First-principles data

formula & system & functional & remark & result \\
\hline
hexagonal wurtzite Al$_{0.67}$Sc$_{0.33}$N(0001) slab between the N-terminated (111) surfaces of two TaN electrodes shorted together & monodomain ordered-alloy ferroelectric (zigzag minority-cation chains) 8 cation layers thick, B1 TaN constrained to its in-plane lattice, abrupt interfaces & r2SCAN+rVV10 & not checked against measurements; the electrode is strained by up to 5.4%; an electrode reconstructed & out-of-plane electric field E$_{z}$ inside the film (negative if antiparallel to P) -0.2 MV/cm \\
Si(100)-(2×1), with one F on each dimer atom & one impact of a neutral 5 eV H atom, incident along the normal, on a line that passes 1.31 Å from Si 2.5 Å below the top and 0.63 Å from Si 3.9 Å below the top, slab at 0 K, at the moment of the greatest force on the projectile & r2SCAN+rVV10 on r2SCAN geometries & not checked against measurements; one trajectory, not a mean & E$_{pot}$ relative to the resting slab plus the isolated projectile 4.31 eV \\
otherwise H-covered 4H-SiC(0001) with bilayer steps & reaction H(g) + CH3* → CH2* + H2(g) (abstraction by a radical) at a surface C atom at a step's edge, a neighbouring C bears H, 2.62 nm² cell & rev-vdW-DF2//r2SCAN+rVV10 & r2SCAN+rVV10 missed its lab check on barriers & ΔE‡ (from the adsorbed state) 0.11 eV; transition state energy with respect to the isolated reactants 0.04 eV; reverse barrier from the adsorbed products 0.64 eV; effective energy barrier including the desorption step (largest climb from any state to any later state) 0.11 eV \\
monoclinic (P21/c) HfO2 with Y on 6.25% of the cation sites and F on 3.12% of the anion sites & stress-free, one quasi-random Hf30Y2O62F2 cell & DFT-LDA & - & mean static dielectric constant at fixed strain 17.1; minimum principal value of the static relative permittivity tensor at fixed strain 14.1; median principal value of the static relative permittivity tensor, constant strain 17.9; largest principal low-frequency dielectric constant, clamped (fixed strain) 19.3 \\
polar Pca2₁ Hf$_{0.5}$Zr$_{0.5}$O$_{2}$ containing Al on 6.25% of cation sites together with compensating O-site vacancies on 1.56% of O sites & (111) film, +2% biaxial strain, Hf$_{15}$Zr$_{15}$Al$_{2}$O$_{63}$ SQS cell, single domain, axis 1 = long axis, axis 3 ∥ P (fluorite reference) & DFT (r2SCAN) & not checked against measurements & elastic constant C$_{44}$ 70 GPa; elastic constant C$_{55}$ 12 GPa; elastic constant C$_{66}$ 83 GPa \\
the reaction NiI2* → NiI* + I* on Si-terminated NiSi2(111) & - & optB88-vdW//rev-vdW-DF2 & the same calculation in rev-vdW-DF2 missed its lab check & activation energy from the adsorbed reactant 0.22 eV \\
step Mo(CO)6* + O* → Mo(CO)5* + CO2* on Mo(110) with a preadsorbed O coverage of 9.1 nm⁻² & surface cell area 1.75 nm² & rev-vdW-DF2 & the barrier may be too high, as the path starts above the reactants' lowest state; the saddle has no imaginary mode on a rigid slab & length of the breaking Mo-C bond in the transition state 2.40 Å; r(C···O) of the newly forming bond in the transition structure 1.41 Å; Q$_{ads}$^TS (Bader, net) -2.67 e; zero-point energy correction to the forward activation energy 0.04 eV \\
hydroxylated α-Al2O3(0001), with 15.3 bridging OH per nm² & reaction O-H* + MgCp2 → O-Mg(C5H5)* + CpH (first ligand exchange), 1.37 nm² cell & HSE06-D3(BJ)//r2SCAN+rVV10 & r2SCAN+rVV10 missed its lab check on barriers; a higher saddle may lie on the way & ΔE‡ (from the adsorbed state) 0.95 eV; transition state energy with respect to the isolated reactants -0.45 eV; E$_{a}$,rev (from an intermediate) 1.12 eV; effective energy barrier including the desorption step (largest climb from any state to any later state) 1.09 eV \\
amorphous InGaZnO$_{4}$ with 6.9 OH groups/nm² & O atom (bonded to C and Al, and to Ga of the surface) of intact adsorbed AlMe2(OiPr), surface coverage 0.86 nm⁻² & PBEsol ΔSCF on r2SCAN+rVV10 geometries & not checked against measurements; one small patch, and a learned potential made the glass; the surface is metastable, as it has a lower form; a bond of the surface opens & ΔBE(O 1s) vs. O bonded to C and Al in AlMe2(OiPr)(g) -0.07 eV \\
Si$_{2}$H$_{6}$ on H-covered Ru(0001) (θ_H = 1 ML, fcc hollows) & not dissociated, surface concentration 0.99E14 cm-2 & rev-vdW-DF2 & not checked against measurements & adsorption energy, defined as E(adsorbate/surface) − E(surface) − E(free adsorbate) -0.29 eV \\
thermal Rh ALD on Rh(111) with [Rh(hfac)(CO)$_{2}$] as precursor and HCOOH as co-reactant & doses: 10 Pa for 2 s then 100 Pa for 10 s, with 5 s purges, hfac: hexafluoroacetylacetonate & a mean-field microkinetic model on optB88-vdW//rev-vdW-DF2 (worse than guessing on published processes) & this model missed its lab check; the model has no sink for the precursor's carbon, so any that stays limits growth & T$_{low}$ of the atomic layer deposition window, scanned from 50 to 400 °C 375 °C \\
bare NiSi(010), in the setting Pnma, whose b is the shortest axis & Cl atom (in Cl2Ge; bonded to Ge) of reacted GeCl4 (split into Cl3Ge (on Ni and Si) and Cl (on Si)), coverage 0.89 per nm² & RPBE ΔSCF on r2SCAN+rVV10 geometries & not checked against measurements; the thin slab distorts; the surface is metastable, as it has a lower form; other products may be lower; a charge-transfer final state, so the main line may lie higher & BE(Cl 2p3/2) + Φ(adsorbate-free surface) − BE(Cl 2p3/2, Cl bonded to Ge in GeCl$_{4}$ gas) -3.11 eV \\
oxygen interstitial (O_i) in amorphous In-Ga oxide with In:Ga = 2:1 & charge -2, as an oxide ion, with O bonded to Ga at 1.91 Å, Ga at 1.95 Å, In at 2.17 Å & DFT (r2SCAN) & a learned potential made the glass & ω$_{max}$ of the defect (harmonic, host fixed) 621 cm^-1; Bader charge on that O atom -1.32 e \\
co-substituted layered hexagonal AlN (no buckling allowed) with Be at a cation fraction of 8.33% and O at an anion fraction of 8.33% & zero external stress, random alloy modelled by one Al$_{44}$Be$_{4}$N$_{44}$O$_{4}$ SQS & HSE06 on r2SCAN+rVV10 geometries & this method missed its lab check & theoretical E$_{gap}$ (counting any defect levels) 4.75 eV \\
non-crystalline In–Ga–Zn oxide with [In]:[Ga]:[Zn] = 2:1:1 & In atom (with a share of the trapped electrons; neighbours O at 2.05, 2.13, 2.23 and 2.33 Å; nearest metal In at 2.72 Å; 5.37 Å from the defect) at interstitial H (charge -1; as a hydroxyl; nearest metals Zn at 2.5 Å, Zn at 2.6 Å, Ga at 2.7 Å, In at 2.8 Å and Ga at 3.0 Å) & HSE06 on r2SCAN geometries & such values missed their lab check, which had only other elements; a learned potential made the glass; the structure isn't a minimum in HSE06; metals trap two of the electrons, and in HSE06 such forms are almost never as stable as charge +1; includes a lasting rearrangement of the glass & ¹¹⁵In nuclear quadrupole coupling constant (C_Q) -222 MHz; asymmetry parameter of the nuclear quadrupole interaction 0.67 \\
β-Si$_{3}$N$_{4}$(0001) with 6.0 OH/nm² and 6.0 NH/nm² & reaction O-H* + HfCl4 → O-HfCl3* + HCl, 1.50 nm² of surface per supercell & ωB97M-V//r2SCAN+rVV10 & r2SCAN+rVV10 missed its lab check on barriers; a lower path may exist; the slab has a lower form & TS energy relative to separated reactants -0.01 eV \\